YRh₄CuGa₂ [P4/mmm] by r2SCAN meta-GGA → field gradient Vzz (Y) 1.23 ×10²¹ V/m², field gradient's asymmetry (Y) 0.00, field gradient Vzz (Rh) -2.57 ×10²¹ V/m², field gradient's asymmetry (Rh) 0.52, field gradient Vzz (Cu) 1.06 ×10²¹ V/m², field gradient's asymmetry (Cu) 0.00